Computed values

PdRh (space group P4/mmm) by LDA (remark: doubtful: it includes the strain energy of another functional's geometry) -> enthalpy of mixing ΔH_mix with respect to pure Fm-3m palladium and Fm-3m rhodium 102.1 meV/atom